{"compound": "borophosphosilicate glass with three B and two P to 14 Si (modelled as Si28B6P4O75)", "system": "reaction P=O + NH3 → P(NH2)-OH of one molecule with one P=O bond, at one 1.46 Å bond picked for a low product, with the attacked P bonded to 4 O, and the double bond's O to 1 P", "method": "r2SCAN on r2SCAN+rVV10 geometries", "remark": "barely checked against measurements; the glass is a bond-switching model; probably about 0.2 eV too low, to judge by coupled cluster on molecules", "energy of the transition state with respect to the separated reactants (free molecule and glass) [eV]": 2.22}
{"compound": "antipolar orthorhombic (Pbca) HfO2 with Al on 6.25% of the cation sites and Ta on 6.25% of the cation sites", "system": "stress-free, one quasi-random Hf28Al2Ta2O64 cell", "method": "r2SCAN+rVV10", "effective coordination number of oxygen": 3.4, "average bond length of O [Å]": 2.112}
{"compound": "hexagonal GaN", "system": "N vacancy, net magnetization 0 μB (q = +3), 1 μB (q = +2)", "method": "DD-r2SCAN", "remark": "one charge is never the lowest (negative U); such barriers missed their lab check, and real ones can be far lower", "Marcus barrier for conduction-band electron capture by the +3 charge state [eV]": 1.20, "classical barrier to hole trapping by the defect in charge state +2, from configuration-coordinate curves [eV]": 0.01, "activation barrier for capture of a hole at charge +2, Marcus model [eV]": 0.01}
{"compound": "Ir(EtCp)(chd) adsorbed on Ir(111)", "system": "chd: 1,3-cyclohexadiene", "method": "rev-vdW-DF2", "remark": "this method missed its lab check", "adsorption energy ΔE_ads (exothermic negative) [eV]": -1.29, "E_form (ref. Ir(s), CH4(g), H2(g)) [eV]": 12.90}
{"compound": "HCl-mediated Si–Ge bond scission in the SiGe model cluster Si(GeH3)(OH)2-GeH3 in water", "system": "3 additional explicit water molecules, 1 M preassociated etchant, direct pathway without adduct formation", "method": "ωB97M-V/SMD//B3LYP-D4", "remark": "this method missed its lab check", "reactant-complex free energy at 25 °C, referenced to the free reactants [kJ/mol]": 13.7, "ΔG(TS1) vs. separated reactants (Si-Cl forms, Si-Ge breaks, 25 °C) [kJ/mol]": 94.9, "Gibbs free energy change from the separated reactants to the bond-cleaved intermediate bearing a new group on the central atom at 25 °C [kJ/mol]": 75.3, "ΔG(TS2, 2 H transfers) vs. separated reactants at 25 °C [kJ/mol]": 79.3, "ΔGPC relative to isolated reactants (T = 25 °C) [kJ/mol]": -59.8}
{"compound": "gas-phase reaction Al(EtCp) → Al + EtCp", "method": "r2SCAN-D4//PBE0-D3(BJ)", "remark": "not checked against measurements", "enthalpy change for the reaction at 298 K [kJ/mol]": 372.7}
{"compound": "amorphous phase of In-Ga-Zn-O with 2:1:2 cation stoichiometry", "system": "In atom (neighbours O at 2.03, 2.04, 2.07 and 2.08 Å; nearest metal Ga at 3.01 Å; 2.4 Å from the defect) at an O vacancy (charge +2; the missing O was bonded to 2 In and 1 Zn; nearest metals In at 2.3 Å, In at 2.4 Å, Zn at 2.8 Å, In at 2.8 Å and In at 3.1 Å)", "method": "LAK ΔSCF on r2SCAN geometries", "remark": "not checked against measurements; a learned potential made the glass; without the cell's charged background, about 0.2 eV higher per unit of positive charge", "core-electron binding energy shift ΔCEBE of In 3d from the In mean in the defect-free film [eV]": 0.34}
{"compound": "Cl/NiSi(010) (single adatom, clean surface, Pnma setting with b shortest)", "method": "rev-vdW-DF2", "remark": "the same calculation in r2SCAN+rVV10 missed its lab check on barriers; probably depends on the cell's size; the thin slab distorts; the surface is metastable, as it has a lower form", "activation energy for adatom hopping along the easiest direction [eV]": 0.364, "Ed (hopping, second easiest direction) [eV]": 0.828}